We ran HISS on vacant O site in amorphous InGaZnO4 (270 K/ps quench) (168-atom sample no. 8) (remark: a learned potential made the glass; not checked against measurements; corrected for the glass's own relaxation) and found that its thermodynamic (+2/0) level measured downwards from the conduction band minimum, with the site optimized separately for each charge state is 0.15 eV.